Calculated properties

AuLaSb [P6̄m2, hexagonal] by r²SCAN+rVV10 -> magnetization M 0.00 Bohr magnetons per atom
Bi₂PbRh₃ [P6/mmm, hexagonal] by r²SCAN -> magnetization M 0.00 Bohr magnetons per atom
NaMoNF4 [Cc] by r²SCAN -> formation energy from the elements -2.35 eV per atom
InZnCsTe₃ [Pmn2₁, orthorhombic] by r²SCAN -> calculated density 5.03 g/cm³, ΔE vs. competing phases 101 meV per atom, cohesion energy 2.61 eV per atom